PBEsol ΔSCF on r²SCAN+rVV10 geometries run on NH-terminated TiN(111) (1 ML of NH on the sites of the next N layer), Ti atom (in F3Ti; bonded to 3 F, and to N of the surface) of the adsorbed product of the step N-H* + TiF4 → N-TiF3* + HF, adsorbate coverage of 1.08 per nm² (remark: its lab check passed, but had no case like this; an idealized termination; its calibration, in a metal, may not carry over; the product may have lower forms; less sure for a transition metal in a compound) finished: Ti 2p3/2 core-level binding energy (CLBE, Fermi-level reference, aligned to one measured peak) = 456.21 eV
HSE06 ΔSCF on r²SCAN+rVV10 geometries run on clean anatase TiO2(101), surface Ti atom (bonded to 5 O, and to O of the adsorbate; 0.9 Å below the adsorbate-free surface's top heavy atom; one of 2 alike) beside intact adsorbed Mo(CO)6, adsorbate coverage of 0.86 per nm² (remark: its lab check passed, but had no case like this; its calibration, in a metal, may not carry over; less sure, as electrons probably drifted into a level that the hole pulls down; less sure for a transition metal in a compound) finished: EB(Ti 2p3/2) (adsorbate-free surface E_vac = 0, calibrated to one experimental line) = 463.53 eV
PBEsol ΔSCF on r²SCAN+rVV10 geometries run on adsorbate-free Ti(0001), surface Ti atom (bonded to H and 9 Ti, and to O of the adsorbate; 0.1 Å above the adsorbate-free surface's top heavy atom; one of 2 alike) beside reacted EtOH (split into C2H5O (on Ti) and H (on Ti)), adsorbate coverage of 0.84 per nm² (remark: its lab check passed, but had no case like this; other products may be lower) finished: Ti 2p3/2 core-level binding energy (CLBE, Fermi-level reference, aligned to one measured peak) = 453.92 eV, ΔBE(Ti 2p3/2) vs. the substrate peak = 0.18 eV